Simulation summary

LiNpSb2O8 (Cmmm) / r²SCAN shifted to the HSE06 gap / refractive index at 589 nm (along a): 2.03 / refractive index at 589 nm (along b): 1.87 / refractive index at 589 nm (along c): 2.07
Li$_{4}$SeO$_{5}$ (C2/c, no. 15) / r²SCAN shifted to the HSE06 gap / refractive index at 589 nm (at 34° from c): 1.70 / refractive index at 589 nm (along b): 1.71 / refractive index at 589 nm (at 26° from a): 1.74
Ba$_{3}$MnTi$_{2}$O$_{8}$ (P-3m1, no. 164) / r²SCAN+U shifted to the HSE06 gap / refractive index at 589 nm (across c): 1.97 / refractive index at 589 nm (along c): 2.06
ScVPt$_{2}$Sn$_{2}$ (Pmn2$_{1}$, no. 31) / r²SCAN shifted to the HSE06 gap / refractive index at 589 nm (along a): 3.67 / refractive index at 589 nm (along b): 4.23 / refractive index at 589 nm (along c): 3.53
BaSn$_{3}$S$_{4}$ (Cmcm, no. 63) / r²SCAN+rVV10 shifted to the HSE06 gap / refractive index at 589 nm (along a): 3.51 / refractive index at 589 nm (along b): 3.15 / refractive index at 589 nm (along c): 3.65
CuAsOSe (P2$_{1}$, no. 4) / r²SCAN shifted to the HSE06 gap / refractive index at 589 nm (at 14° from c): 3.08 / refractive index at 589 nm (along b): 3.17 / refractive index at 589 nm (at 15° from a): 3.39
tristrontium tungstate (Sr$_{3}$WO$_{6}$) (Cc, no. 9) / r²SCAN shifted to the HSE06 gap / refractive index at 589 nm (along b): 2.03 / refractive index at 589 nm (at 3° from a): 2.05 / refractive index at 589 nm (nearly perpendicular to the ab plane): 2.05
PbBiVO5 (P-1) / r²SCAN shifted to the HSE06 gap / refractive index at 589 nm (at 29° from c): 2.23 / refractive index at 589 nm (at 46° from b): 2.27 / refractive index at 589 nm (at 47° from b): 2.31
SnGeS2 (Pmn21) / r²SCAN+rVV10 shifted to the HSE06 gap / refractive index at 589 nm (along a): 4.52 / refractive index at 589 nm (along b): 4.34 / refractive index at 589 nm (along c): 3.93
Ba$_{5}$Pu$_{2}$O$_{12}$ (P-1, no. 2) / r²SCAN shifted to the HSE06 gap / refractive index at 589 nm (at 47° from b): 2.09 / refractive index at 589 nm (at 30° from a): 2.11 / refractive index at 589 nm (at 13° from c): 2.14
LiCrAs2O7 (C2) / r²SCAN+U shifted to the HSE06 gap / refractive index at 589 nm (at 6° from a): 1.82 / refractive index at 589 nm (nearly perpendicular to the ab plane): 1.85 / refractive index at 589 nm (along b): 1.87
Rb5SbO5 (C2) / r²SCAN shifted to the HSE06 gap / refractive index at 589 nm (along b): 1.70 / refractive index at 589 nm (at 29° from a): 1.78 / refractive index at 589 nm (at 49° from c): 1.81